Formula, System, Theory, Remark, Core-level Hf 4f7/2 binding-energy shift (relative to the substrate's own line) [eV]
"chlorine-terminated monoclinic HfO2(-111) (2.3 terminal Cl/nm², 6.9 bridging Cl/nm²)", "surface Hf atom (bonded to 4 O and 3 Cl, and to F of the adsorbate; 2.0 Å below the adsorbate-free surface's top heavy atom) beside reacted HF (split into F (on Hf) and H (on Cl)), coverage = 0.76/nm2", PBEsol ΔSCF on r²SCAN+rVV10 geometries, "its lab check passed, but had no case like this; other products may be lower; less sure for a transition metal in a compound", 0.36